Computed values

According to r²SCAN+rVV10 with HSE06 band edges, Sr2Nb2O7(010) covered by CuAlSe2(110) has a valence band offset ΔE_v (positive if lower in Sr2Nb2O7) of 3.21 eV and a conduction band offset ΔE_c (positive if lower in Sr2Nb2O7) of 1.46 eV.